HSE06 predicts that Cd4HgS4Te (Imm2) (ε_biax = -2% in the (001) plane) has a lattice constant a of 4.190 Å, a b lattice parameter of 4.190 Å, a lattice parameter c of 30.79 Å, a D_calc of 5.568 g/cm³, an average nearest-neighbor distance of 2.578 Å and a shortest center-to-vertex distance in the S coordination polyhedron of 2.550 Å.